Calculated properties

Within r2SCAN meta-GGA, interstitial Cu in Zr5Al3C (P63/mcm) is found to have a binding energy for single-Cu insertion of -1.02 eV, a relaxation volume of one Cu interstitial of 13.2 Å³ and a change in total magnetic moment of the cell on adding one Cu atom of 0.00 μ_B.
Cu_i in double perovskite neodymium magnesium titanate was studied in r2SCAN meta-GGA, where its binding energy for single-Cu insertion equals -5.20 eV and its relaxation volume of one Cu interstitial equals 16.4 Å³.
Interstitial Cu in Nb3N (Pnma) was studied in r2SCAN meta-GGA, where its binding energy for single-Cu insertion equals -1.16 eV, its relaxation volume of one Cu interstitial equals 13.3 Å³ and its change in total magnetic moment of the cell on adding one Cu atom equals 0.00 μ_B.
Cu_i in cubic ordered Mg0.75Zn0.25Te (P-43m) was studied in r2SCAN+rVV10, where its binding energy for single-Cu insertion equals -2.29 eV, its relaxation volume of one Cu interstitial equals 4.9 Å³ and its change in total magnetic moment of the cell on adding one Cu atom equals 1 μ_B.
Within r2SCAN meta-GGA, Cu_i in low-pressure magnesium boron nitride (remark: may include the filling of a band) is found to have a binding energy for single-Cu insertion of -2.74 eV.
Within r2SCAN meta-GGA, Cu_i in monoclinic vanadium tetraphosphide (C2/c) is found to have a binding energy for single-Cu insertion of -1.03 eV, a relaxation volume of one Cu interstitial of 0.4 Å³ and a change in total magnetic moment of the cell on adding one Cu atom of 0.07 μ_B.
Cu_i in orthorhombic ZrGd2O5 (Cmcm) was studied in r2SCAN meta-GGA, where its binding energy for single-Cu insertion equals -2.76 eV, its relaxation volume of one Cu interstitial equals 1.9 Å³ and its change in total magnetic moment of the cell on adding one Cu atom equals 1 μ_B.
Within r2SCAN meta-GGA, Cu_i in monoclinic Hg2MgTe3 (Cc) is found to have a binding energy for single-Cu insertion of -1.45 eV, a relaxation volume of one Cu interstitial of 21.1 Å³ and a change in total magnetic moment of the cell on adding one Cu atom of 0.00 μ_B.
Cu_i in rhombohedral Al2V5C3 (R-3m) was studied in r2SCAN meta-GGA, where its binding energy for single-Cu insertion equals -2.16 eV, its relaxation volume of one Cu interstitial equals 11.3 Å³ and its change in total magnetic moment of the cell on adding one Cu atom equals 0.00 μ_B.
Within r2SCAN meta-GGA, Cu_i in tetragonal Pt4Sr2Si2As (I-4m2) is found to have a binding energy for single-Cu insertion of -0.17 eV, a relaxation volume of one Cu interstitial of 19.0 Å³ and a change in total magnetic moment of the cell on adding one Cu atom of 0.00 μ_B.
Within r2SCAN meta-GGA, Cu_i in hexagonal GaTa4C3 (P63/mmc) is found to have a binding energy for single-Cu insertion of -0.94 eV, a relaxation volume of one Cu interstitial of 7.6 Å³ and a change in total magnetic moment of the cell on adding one Cu atom of 0.00 μ_B.
Cu_i in tetragonal AlFe5Si4 (P4/mmm) was studied in r2SCAN meta-GGA (remark: with the framework broken), where its binding energy for single-Cu insertion equals -6.31 eV.
Cu_i in orthorhombic AlGd3O6 (Cmc21) was studied in r2SCAN meta-GGA, where its binding energy for single-Cu insertion equals -4.40 eV, its relaxation volume of one Cu interstitial equals 11.2 Å³ and its change in total magnetic moment of the cell on adding one Cu atom equals 1 μ_B.
Within r2SCAN meta-GGA, Cu_i in orthorhombic gadolinium molybdate (Pba2) is found to have a binding energy for single-Cu insertion of -2.15 eV, a relaxation volume of one Cu interstitial of -9.5 Å³ and a change in total magnetic moment of the cell on adding one Cu atom of 1 μ_B.
Cu_i in rhombohedral MgB9N (R-3m) was studied in r2SCAN meta-GGA, where its binding energy for single-Cu insertion equals -4.41 eV, its relaxation volume of one Cu interstitial equals 8.5 Å³ and its change in total magnetic moment of the cell on adding one Cu atom equals 0.00 μ_B.
Within r2SCAN meta-GGA, Cu_i in orthorhombic Ta2HfC2 (Immm) is found to have a binding energy for single-Cu insertion of -1.99 eV, a relaxation volume of one Cu interstitial of 10.7 Å³ and a change in total magnetic moment of the cell on adding one Cu atom of 0.00 μ_B.